crystal, symmetry, case, lab value, method, remark, net magnetization [μB/atom]
Cu2Ni2N, "P4/mmm, #123", -, -, PBE, -, 0.08
double perovskite CuSr2TeO6, -, +1.6% (001) biaxial strain, -, r2SCAN, -, 0.10
Ni4TiPbO8, F-43m, -, -, RPBE, not the ground state, 0.57
Hf2FeLiF11, "C2/m, #12", -, -, PBE+U, -, 0.27
Nb4VN5, I4/mmm, "+3% biaxial strain in the (100) plane, other dimensions held", -, PBEsol, -, 0.13
FePd, "P-6m2, #187", -, "FePd (disordered fcc, Fm-3m): saturation moment per atom 1.5 μB (298 K, atomically disordered)", PBEsol, -, 1.57
NiFeB2, "Amm2, #38", -0.5% (001) biaxial strain, -, PW91, -, 0.25
CrYBaO4, "Pnma, #62", -, -, r2SCAN, -, 0.00
Al7Ni2Ca3, "R-3m, #166", -, -, PBE, -, 0.00
CoAg, P3m1, spins alternating (11-20) planes, -, LDA, -, 0.00
TiCuF6, "P-1, #2", -, -, PBEsol, -, 0.12
CeAuSn, P63mc, +2% uniaxial strain along [0001], -, PBEsol, -, 0.33